MgSiO₃ glass, reaction Mg-O + H2 → Mg-H + H-O of one molecule with one Mg-O bond, at one 2.02 Å bond picked for a low product, with the attacked Mg bonded to 5 O, and the leaving O to 1 Si and 2 Mg at angles of 91° and 137° to the bond, before the molecule comes | r²SCAN+rVV10 (remark: a learned potential made the glass) | atoms-in-molecules (AIM) charge on the Mg undergoing attack: 1.72 e | Bader charge of the leaving oxygen: -1.63 e